Calculated properties

L12 TaIr3 (space group Pm-3m)
functional: r2SCAN
per-atom electron population of the occupied Ta(5d) states: 3.8
E_F-referenced center of mass of the occupied Ta 5d partial DOS: -3.94 eV
per-atom electron population of the occupied Ir(5d) states: 7.9
E_F-referenced center of mass of the occupied Ir 5d partial DOS: -3.68 eV

LiH2AsO4 (space group Pna21)
functional: r2SCAN
per-atom electron population of the occupied O(2p) states: 5.0
oxygen 2p band centre (filled states only, valence band top at zero): -2.15 eV